1. Ga-Zn-O in the amorphous phase (Ga:Zn at. ratio 2:1), Ga atom (neighbours O at 1.82, 1.83, 1.90 and 1.93 Å; nearest metal Ga at 3.01 Å; 3.19 Å from the defect) at interstitial H (charge 0; as H on metal; nearest metals Zn at 1.7 Å, Zn at 2.8 Å, Ga at 3.2 Å, Ga at 3.3 Å and Ga at 3.4 Å): HSE06 on r2SCAN geometries (remark: a learned potential made the glass; this form is never the stable one in HSE06) s contribution to the local spin moment in the PAW sphere 0.000 electrons, p-electron spin moment of the atom within its PAW sphere -0.001 electrons, atomic d spin population ρd within the PAW radius 0.000 electrons
2. amorphous InGaZnO4 of low density (4.75 g/cm³), In atom (neighbours O at 2.04, 2.06, 2.20 and 2.25 Å; nearest metal In at 3.26 Å; 2.31 Å from the defect) with the most spin in its sphere at an O vacancy (charge +1; the missing O was bonded to 3 In; nearest metals In at 2.1 Å, In at 2.3 Å, In at 2.5 Å, Ga at 3.2 Å and Zn at 3.6 Å): HSE06 on r2SCAN geometries (remark: a learned potential made the glass; it may ionize in a larger cell; this form is never the stable one in HSE06) s contribution to the local spin moment in the PAW sphere 0.060 electrons, p-electron spin moment of the atom within its PAW sphere 0.007 electrons, atomic d spin population ρd within the PAW radius 0.007 electrons
3. amorphous In-Ga-Zn oxide (In:Ga:Zn = 5:1:6), In atom (neighbours O at 2.11, 2.12, 2.14 and 2.19 Å; nearest metal Zn at 3.08 Å; 1.71 Å from the defect) with the most spin in its sphere at an O vacancy (charge +1; the missing O was bonded to 4 In; nearest metals In at 1.7 Å, In at 2.2 Å, In at 2.3 Å, In at 2.4 Å and Zn at 3.7 Å): HSE06 on r2SCAN geometries (remark: a learned potential made the glass; it may ionize in a larger cell; this form is never the stable one in HSE06) s contribution to the local spin moment in the PAW sphere 0.087 electrons, p-electron spin moment of the atom within its PAW sphere 0.042 electrons, atomic d spin population ρd within the PAW radius 0.007 electrons
4. amorphous In-Ga-Zn-O (In:Ga:Zn = 1:2:1), O atom (neighbours Ga at 1.84 Å (which has 4 O), Zn at 2.06 Å (4 O), In at 2.25 Å (6 O); 2.88 Å from the defect) at interstitial H (charge 0; as H on metal; nearest metals Zn at 1.6 Å, Ga at 2.6 Å, Zn at 3.2 Å, Ga at 3.4 Å and In at 3.4 Å): HSE06 on r2SCAN geometries (remark: a learned potential made the glass; the structure isn't a minimum in HSE06; this form is never the stable one in HSE06) s contribution to the local spin moment in the PAW sphere 0.004 electrons, p-electron spin moment of the atom within its PAW sphere 0.072 electrons
5. amorphous-phase Ga2O3, Ga atom (neighbours O at 1.85, 1.89 and 1.98 Å; nearest metal Ga at 3.14 Å; 2.42 Å from the defect) with the most spin in its sphere at an O vacancy holding one H (charge 0; as H on metal; the missing O was bonded to 3 Ga; nearest metals Ga at 2.2 Å, Ga at 2.4 Å, Ga at 2.6 Å, Ga at 3.1 Å and Ga at 3.3 Å): HSE06 on r2SCAN geometries (remark: a learned potential made the glass; this form is never the stable one in HSE06) s contribution to the local spin moment in the PAW sphere 0.237 electrons, p-electron spin moment of the atom within its PAW sphere 0.142 electrons, atomic d spin population ρd within the PAW radius 0.001 electrons
6. Ga-Zn-O in the amorphous phase (Ga:Zn at. ratio 1:1), Ga atom (neighbours O at 1.84, 1.85 and 1.87 Å; nearest metal Zn at 2.58 Å; 1.48 Å from the defect) with the most spin in its sphere at an O vacancy (charge +1; the missing O was bonded to 2 Ga and 1 Zn; nearest metals Ga at 1.5 Å, Ga at 2.0 Å, Zn at 2.1 Å, Ga at 3.3 Å and Ga at 3.4 Å): DFT (r2SCAN) (remark: a learned potential made the glass; this form is never the stable one in HSE06) s contribution to the local spin moment in the PAW sphere 0.073 electrons, p-electron spin moment of the atom within its PAW sphere 0.111 electrons, atomic d spin population ρd within the PAW radius 0.015 electrons
7. amorphous In-Ga-Zn-O (In:Ga:Zn = 2:3:1), Ga atom (neighbours O at 1.83, 1.84 and 1.91 Å; nearest metal Zn at 3.12 Å; 1.85 Å from the defect) with the most spin in its sphere at an O vacancy (charge +1; the missing O was bonded to 2 Ga and 1 Zn; nearest metals Ga at 1.8 Å, Zn at 2.0 Å, In at 2.5 Å, Ga at 3.0 Å and Zn at 3.2 Å): HSE06 on r2SCAN geometries (remark: a learned potential made the glass; it may ionize in a larger cell; this form is never the stable one in HSE06) s contribution to the local spin moment in the PAW sphere 0.112 electrons, p-electron spin moment of the atom within its PAW sphere 0.096 electrons, atomic d spin population ρd within the PAW radius 0.009 electrons
8. amorphous In-Ga-Zn-O (In:Ga:Zn = 3:1:2), In atom (neighbours O at 2.12, 2.16, 2.17, 2.22, 2.24 and 2.27 Å; nearest metal Zn at 3.23 Å; 4.0 Å from the defect) at interstitial H (charge 0; as H on metal; nearest metals Zn at 1.9 Å, In at 2.0 Å, Ga at 2.6 Å, In at 2.9 Å and Zn at 3.0 Å): DFT (r2SCAN) (remark: a learned potential made the glass; the structure isn't a minimum in HSE06; this form is never the stable one in HSE06) s contribution to the local spin moment in the PAW sphere -0.002 electrons, p-electron spin moment of the atom within its PAW sphere -0.001 electrons, atomic d spin population ρd within the PAW radius 0.000 electrons
9. amorphous In-Zn oxide (In:Zn = 2:1), O atom (neighbours Zn at 1.97 Å (which has 4 O), In at 2.09 Å (3 O), In at 2.31 Å (6 O), In at 2.40 Å (5 O); 3.37 Å from the defect) at an O vacancy holding one H (charge 0; as H on metal; the missing O was bonded to 3 In; nearest metals In at 1.7 Å, Zn at 2.4 Å, In at 2.5 Å, Zn at 2.5 Å and Zn at 3.2 Å): HSE06 on r2SCAN geometries (remark: a learned potential made the glass; the structure isn't a minimum in HSE06; it may ionize in a larger cell; this form is never the stable one in HSE06) s contribution to the local spin moment in the PAW sphere 0.003 electrons, p-electron spin moment of the atom within its PAW sphere 0.064 electrons
10. amorphous In-Zn oxide (In:Zn = 1:2), O atom (neighbours Zn at 1.95 Å (which has 4 O), Zn at 1.97 Å (4 O), In at 2.19 Å (6 O), In at 2.30 Å (6 O); 2.44 Å from the defect) at interstitial H (charge 0; as H on metal; nearest metals Zn at 1.7 Å, In at 2.4 Å, Zn at 2.8 Å, In at 2.9 Å and Zn at 3.1 Å): DFT (r2SCAN) (remark: a learned potential made the glass; the structure isn't a minimum in HSE06; this form is never the stable one in HSE06) s contribution to the local spin moment in the PAW sphere 0.005 electrons, p-electron spin moment of the atom within its PAW sphere 0.149 electrons
11. amorphous In-Ga-Zn oxide (In:Ga:Zn = 1:3:2), Ga atom (neighbours O at 1.84, 1.85, 1.87 and 1.88 Å; nearest metal In at 3.00 Å; 2.71 Å from the defect) at interstitial H (charge 0; as H on metal; nearest metals In at 2.2 Å, Ga at 2.7 Å, Ga at 2.9 Å, Zn at 3.0 Å and Zn at 3.0 Å): DFT (r2SCAN) (remark: a learned potential made the glass; this form is never the stable one in HSE06) s contribution to the local spin moment in the PAW sphere -0.001 electrons, p-electron spin moment of the atom within its PAW sphere -0.003 electrons, atomic d spin population ρd within the PAW radius 0.000 electrons
12. In-Zn-O in the amorphous phase (In:Zn at. ratio 1:5), In atom (neighbours O at 2.04, 2.09, 2.11, 2.26 and 2.28 Å; nearest metal Zn at 3.05 Å; 4.78 Å from the defect) at an O vacancy holding two H (charge +1; as two H on metals; the missing O was bonded to 4 Zn; nearest metals Zn at 1.8 Å, Zn at 1.9 Å, Zn at 2.3 Å, Zn at 2.4 Å and Zn at 3.1 Å): DFT (r2SCAN) (remark: a learned potential made the glass; the structure isn't a minimum in HSE06; this form is never the stable one in HSE06) s contribution to the local spin moment in the PAW sphere -0.002 electrons, p-electron spin moment of the atom within its PAW sphere -0.001 electrons, atomic d spin population ρd within the PAW radius 0.001 electrons
13. amorphous In-Ga-Zn-O (In:Ga:Zn = 1:4:1), In atom (neighbours O at 2.11, 2.11, 2.13, 2.21 and 2.28 Å; nearest metal Ga at 3.08 Å; 5.36 Å from the defect) at an O vacancy (charge +1; the missing O was bonded to 3 Ga; nearest metals Ga at 1.8 Å, Ga at 2.4 Å, Ga at 2.8 Å, Ga at 2.9 Å and Ga at 3.1 Å): DFT (r2SCAN) (remark: a learned potential made the glass; this form is never the stable one in HSE06) s contribution to the local spin moment in the PAW sphere 0.001 electrons, p-electron spin moment of the atom within its PAW sphere 0.001 electrons, atomic d spin population ρd within the PAW radius 0.001 electrons
14. In-Ga-O in the amorphous phase (In:Ga at. ratio 1:5), O atom (neighbours Ga at 1.77 Å (which has 3 O), Ga at 1.78 Å (4 O); 2.85 Å from the defect) at an O vacancy holding two H (charge +1; as H2; the missing O was bonded to 1 In and 2 Ga; nearest metals Ga at 1.9 Å, Ga at 2.2 Å, In at 2.4 Å, Ga at 3.3 Å and Ga at 3.6 Å): LAK on r2SCAN geometries (remark: a learned potential made the glass; this form is never the stable one in HSE06) s contribution to the local spin moment in the PAW sphere 0.004 electrons, p-electron spin moment of the atom within its PAW sphere 0.074 electrons
15. Ga-Zn-O in the amorphous phase (Ga:Zn at. ratio 1:2), O atom (neighbours Ga at 1.83 Å (which has 4 O), Zn at 1.90 Å (5 O), Zn at 1.94 Å (4 O); 2.51 Å from the defect) at interstitial H (charge 0; as H on metal; nearest metals Zn at 1.7 Å, Zn at 1.9 Å, Zn at 2.9 Å, Zn at 3.0 Å and Ga at 3.1 Å): HSE06 on r2SCAN geometries (remark: a learned potential made the glass; this form is never the stable one in HSE06) s contribution to the local spin moment in the PAW sphere 0.005 electrons, p-electron spin moment of the atom within its PAW sphere 0.174 electrons
16. amorphous In-Ga-Zn oxide (In:Ga:Zn = 2:1:1), O atom (neighbours Ga at 2.04 Å (which has 5 O), In at 2.16 Å (4 O), In at 2.17 Å (7 O), In at 2.32 Å (6 O); 2.62 Å from the defect) at an O vacancy (charge +1; the missing O was bonded to 3 In and 1 Zn; nearest metals In at 1.9 Å, Zn at 2.2 Å, In at 2.3 Å, In at 2.4 Å and Ga at 3.3 Å): DFT (r2SCAN) (remark: a learned potential made the glass; this form is never the stable one in HSE06) s contribution to the local spin moment in the PAW sphere 0.009 electrons, p-electron spin moment of the atom within its PAW sphere 0.091 electrons
17. amorphous In-Ga-Zn-O (In:Ga:Zn = 5:1:3), In atom (neighbours O at 2.05, 2.13, 2.20, 2.21 and 2.37 Å; H at 2.20 Å; nearest metal In at 3.09 Å; 2.2 Å from the defect) at interstitial H (charge 0; as H on metal; nearest metals Zn at 1.7 Å, In at 2.2 Å, Zn at 2.6 Å, Ga at 3.0 Å and Ga at 3.2 Å): HSE06 on r2SCAN geometries (remark: a learned potential made the glass; the structure isn't a minimum in HSE06; this form is never the stable one in HSE06) s contribution to the local spin moment in the PAW sphere -0.005 electrons, p-electron spin moment of the atom within its PAW sphere 0.002 electrons, atomic d spin population ρd within the PAW radius 0.008 electrons
18. In-Ga-O in the amorphous phase (In:Ga at. ratio 3:1), H atom (neighbours Ga at 1.66 Å (which has 3 O), In at 1.96 Å (5 O); nearest O at 2.71 and 2.72 Å) at an O vacancy holding one H (charge 0; as H on metal; the missing O was bonded to 2 In and 2 Ga; nearest metals Ga at 2.0 Å, In at 2.3 Å, Ga at 2.4 Å, In at 2.4 Å and Ga at 3.4 Å): LAK on r2SCAN geometries (remark: a learned potential made the glass; it may ionize in a larger cell; this form is never the stable one in HSE06) s contribution to the local spin moment in the PAW sphere 0.000 electrons
19. amorphous In-Ga-Zn oxide (In:Ga:Zn = 2:1:2), O atom (neighbours Ga at 2.01 Å (which has 5 O), In at 2.09 Å (3 O), In at 2.23 Å (6 O), In at 2.49 Å (6 O); 3.33 Å from the defect) at an O vacancy holding one H (charge 0; as H on metal; the missing O was bonded to 2 In and 1 Ga; nearest metals Ga at 1.6 Å, In at 1.8 Å, In at 3.2 Å, Ga at 3.2 Å and Zn at 3.5 Å): LAK on r2SCAN geometries (remark: a learned potential made the glass; this form is never the stable one in HSE06) s contribution to the local spin moment in the PAW sphere 0.004 electrons, p-electron spin moment of the atom within its PAW sphere 0.051 electrons
20. In-Zn-O in the amorphous phase (In:Zn at. ratio 1:3), Zn atom (neighbours O at 1.96, 1.99 and 2.05 Å; H at 1.65 Å; nearest metal Zn at 3.02 Å; 1.65 Å from the defect) at an O vacancy holding one H (charge 0; as H on metal; the missing O was bonded to 2 In and 2 Zn; nearest metals Zn at 2.0 Å, In at 2.1 Å, In at 2.4 Å, Zn at 3.0 Å and Zn at 3.1 Å): HSE06 on r2SCAN geometries (remark: a learned potential made the glass; this form is never the stable one in HSE06) s contribution to the local spin moment in the PAW sphere 0.012 electrons, p-electron spin moment of the atom within its PAW sphere 0.015 electrons, atomic d spin population ρd within the PAW radius 0.005 electrons
21. Ga-Zn-O in the amorphous phase (Ga:Zn at. ratio 1:5), Zn atom (neighbours O at 1.95, 1.97, 1.98 and 2.10 Å; nearest metal Zn at 2.69 Å; 5.27 Å from the defect) at an O vacancy (charge +1; the missing O was bonded to 4 Zn; nearest metals Zn at 1.8 Å, Zn at 1.9 Å, Zn at 2.4 Å, Zn at 3.0 Å and Zn at 3.1 Å): LAK on r2SCAN geometries (remark: a learned potential made the glass; this form is never the stable one in HSE06) s contribution to the local spin moment in the PAW sphere 0.002 electrons, p-electron spin moment of the atom within its PAW sphere 0.002 electrons, atomic d spin population ρd within the PAW radius 0.001 electrons
22. amorphous In-Ga-Zn-O (In:Ga:Zn = 1:3:6), Ga atom (neighbours O at 1.83, 1.84 and 1.88 Å; nearest metal Zn at 2.92 Å; 1.84 Å from the defect) with the most spin in its sphere at an O vacancy (charge +1; the missing O was bonded to 1 In, 1 Ga and 2 Zn; nearest metals Ga at 1.8 Å, In at 2.0 Å, Zn at 2.1 Å, Zn at 2.1 Å and Zn at 3.5 Å): DFT (r2SCAN) (remark: a learned potential made the glass; this form is never the stable one in HSE06) s contribution to the local spin moment in the PAW sphere 0.094 electrons, p-electron spin moment of the atom within its PAW sphere 0.094 electrons, atomic d spin population ρd within the PAW radius 0.009 electrons
23. amorphous In-Ga-Zn-O (In:Ga:Zn = 1:1:2), Ga atom (neighbours O at 1.83, 1.85 and 1.86 Å; H at 1.63 Å; nearest metal Ga at 3.02 Å; 1.63 Å from the defect) at an O vacancy holding two H (charge +1; as two H on metals; the missing O was bonded to 1 Ga and 2 Zn; nearest metals Ga at 1.9 Å, Zn at 2.0 Å, Zn at 2.2 Å, Zn at 3.2 Å and Ga at 3.3 Å): LAK on r2SCAN geometries (remark: a learned potential made the glass; the structure isn't a minimum in HSE06; this form is never the stable one in HSE06) s contribution to the local spin moment in the PAW sphere 0.001 electrons, p-electron spin moment of the atom within its PAW sphere 0.005 electrons, atomic d spin population ρd within the PAW radius 0.001 electrons
24. Ga-Zn-O in the amorphous phase (Ga:Zn at. ratio 5:1), O atom (neighbours Ga at 1.84 Å (which has 5 O), Zn at 1.89 Å (4 O), Zn at 1.90 Å (3 O); 2.58 Å from the defect) at an O vacancy holding two H (charge +1; as two H on metals; the missing O was bonded to 2 Ga and 2 Zn; nearest metals Ga at 2.0 Å, Zn at 2.0 Å, Zn at 2.3 Å, Ga at 2.4 Å and Ga at 3.3 Å): LAK on r2SCAN geometries (remark: a learned potential made the glass; this form is never the stable one in HSE06) s contribution to the local spin moment in the PAW sphere 0.003 electrons, p-electron spin moment of the atom within its PAW sphere 0.082 electrons